DFT results

La2Si2O7 glass, reaction La-O + H2S → La-SH + H-O of one molecule with one La-O bond, at one 2.41 Å bond picked for a low transition state, with the attacked La bonded to 7 O, and the leaving O to 1 Si and 2 La at angles of 97° and 121° to the bond, in the product
functional: r²SCAN+rVV10
remark: a learned potential made the glass; other bonds change too; the attacked bond doesn't fully break
Bader charge of the attacked La: 2.23 e
Bader charge of the leaving O: -1.48 e
Bader charge of the molecule's S: -0.61 e
Bader charge of the transferred H: 0.60 e

La2Hf2O7 glass, reaction La-O + H2O → La-OH + H-O of one molecule with one La-O bond, at one 2.42 Å bond picked for a low transition state, with the attacked La bonded to 6 O, and the leaving O to 1 Hf and 2 La at angles of 104° and 131° to the bond, in the product
functional: r²SCAN+rVV10
remark: a learned potential made the glass; other bonds change too; the attacked bond doesn't fully break
Bader charge of the attacked La: 2.21 e
Bader charge of the leaving O: -1.35 e
Bader charge of the molecule's O: -1.36 e
Bader charge of the transferred H: 0.64 e